β-Ga2O3 (space group C2/m) doped with 6.3×10²⁰ cm⁻³ Nb substituting for 1.67% of the Ga, uncharged dopants in a regular array, each next to 6 oxygen atoms, r2SCAN lattice as before doping, mirror-only site symmetry, SOC ignored; DFT (r2SCAN) (remark: the same calculation in HSE06 missed its lab check; dopant states pin the Fermi level, so the carrier count is an estimate); band-filling shift of the absorption edge for as many electrons in the rigid bands of the dopant-free host 0.767 eV; m*e,opt of the undoped host in the RBA at matched carrier density 0.376 m₀; unscreened ħω_p (undoped host, rigid bands, same electron concentration) 1.40 eV
ZnTe:Al (F-43m, N_Al = 5.6×10²⁰ cm⁻³, 3.12% of Zn sites), ordered neutral dopants, r2SCAN+rVV10 lattice parameters of the pristine host, spin-orbit coupling neglected; HSE06 on r²SCAN geometries (remark: this method missed its lab check); band-filling shift of the absorption edge for as many electrons in the rigid bands of the dopant-free host 0.685 eV; m*e,opt of the undoped host in the RBA at matched carrier density 0.246 m₀; unscreened ħω_p (undoped host, rigid bands, same electron concentration) 1.76 eV